DFT results

Ba₂MnTeO₆ [Fm3̄m] by BEEF-vdW (remark: not the ground state) -> ΔEf -2.12 eV/atom
NiSnIn [Imma] by SevenNet-0 (machine-learned potential) -> ΔEf -0.12 eV/atom
YGaN₂ [R3m] by PET-OMat-S (machine-learned potential) -> ΔEf -0.86 eV/atom
Ti3AuZn2 [P4mm] by DFT (PBEsol) -> ΔEf -0.26 eV/atom
HgZn3S3Te [P3m1] by DFT (PBEsol) -> ΔEf -0.51 eV/atom
WRhCu₄ [F4̄3m] by DFT-LDA -> ΔEf 0.12 eV/atom
InBrCl2 [P1] by r²SCAN+D3(BJ) -> ΔEf -1.38 eV/atom
Ti₆AgSb₂ [P6̄2m] by DFT (PBEsol) -> ΔEf -0.29 eV/atom
Cs₂CdSeS [Ima2] by DFT (PBEsol) -> ΔEf -1.03 eV/atom
HfZrMoPd [P4mm] by TPSS -> ΔEf -0.43 eV/atom
LiY₄Zn₂Al [R3̄m] by r2SCAN meta-GGA -> ΔEf -0.30 eV/atom
Sr₂As₂O₂S₃ [C2/m] by HSE06 hybrid DFT -> ΔEf -1.50 eV/atom